{"formula": "bare Cu(111) vs. methylated amorphous SiO2 standing in for SiOCH, σ(Si-CH3) = 2.8 nm⁻², σ(OH) = 1.4 nm⁻²", "case": "initial uptake of RuO4 after the inhibitor aniline (100 Pa; a full layer wherever it stays), at 10 Pa precursor", "xc": "transition-state theory on rev-vdW-DF2//r2SCAN+rVV10 (no better than guessing on published processes)", "remark": "this method missed its lab check on sticking probabilities; first steps on ideal surfaces, not a film's selectivity; one patch of a glass that a learned potential made; the slab may have a lower form; this approach missed its lab check on selectivity; uptake on Cu(111) may be too low; uptake on SiOCH is rough", "log10 of the uptake rate on Cu(111) over that on SiOCH (150 °C)": 13.8, "log10 of the uptake rate on Cu(111) over that on SiOCH (250 °C)": 11.9, "log10 of the uptake rate on Cu(111) over that on SiOCH (350 °C)": 10.6}